Computed values

[r2SCAN0] GeSi5 in R3, neutral Si vacancy (site 5 of 6), 48-atom cell (remark: doubtful): calculated width of the largest electronic gap close to EF = 1.111 eV, calculated gap between the highest occupied and lowest unoccupied levels = 1.111 eV
[HSE06] Al1 Mg4 Nb1 O8 in F-43m, neutral vacant magnesium site, 56-atom cell: calculated width of the largest electronic gap close to EF = 3.922 eV, calculated gap between the highest occupied and lowest unoccupied levels = 0.621 eV, M_tot per cell = 2 μB, max. atomic spin moment ms = 0.495 μB
[RS-DDH] manganese tungsten oxide in Cmcm, neutral native oxygen interstitial, 36-atom cell (remark: not the ground state): calculated width of the largest electronic gap close to EF = 2.648 eV, calculated gap between the highest occupied and lowest unoccupied levels = 2.648 eV, M_tot per cell = 28 μB, max. atomic spin moment ms = 4.384 μB
[M06-SX] Al1 As3 Ga4 P2 in Imm2, neutral phosphorus-on-gallium antisite defect (site 4 of 4), 50-atom cell (remark: doubtful): calculated width of the largest electronic gap close to EF = 0.944 eV